First-principles data

## GaCo6MgC2 [Fm-3m, cubic], neutral V_Ga center, periodic cell with 40 atoms
DFT-HSE06 results
DOS within ~0.4 eV of EF: 0.275 states/eV per atom
degree of spin polarisation around EF: -1.70 %
total spin magnetic moment of the cell: 33.07 μB
maximum atom-resolved spin moment: 1.673 μB

## Al3InO4 [Amm2]
DFT-PBEsol results
conduction-band effective mass: 0.99 mₑ

## In2Al2AsSb3 [P1], (010) surface, 6.6 Å film
DFT-HSE06 results
calculated Eg (direct): 0.859 eV

## AlAuMgCa [C2/m, monoclinic], (100) facet, 10.3 Å thin film
HSE12s results
calculated band-gap energy: 0.00 eV

## Ag2Pt5Mg [I4/mmm, tetragonal]
WC results
DOS within ~0.2 eV of EF: 0.787 states/eV per atom

## Sn2AgAu3 [Cmcm, orthorhombic], (100) facet, 12.0 Å thin film
r2SCAN+SOC results
WF: 4.31 eV

## La3Au4Sn2 [C2/m], (010) surface, 7.0 Å film
HSE03 results
calculated band-gap energy: 0.00 eV

## CuZnNa2F6 [Amm2, orthorhombic]
DFT-PBEsol results
volume: 11.4 A^3/atom